Simulation summary

* CuPb2Li2B4O10 (C2/c, No. 15): r²SCAN minimum boron–oxygen bond distance d<sub>min</sub> 1.34 Å, minimum lithium–oxygen bond distance d<sub>min</sub> 1.87 Å, minimum copper–oxygen bond distance d<sub>min</sub> 1.93 Å, minimum lead–oxygen bond distance d<sub>min</sub> 2.23 Å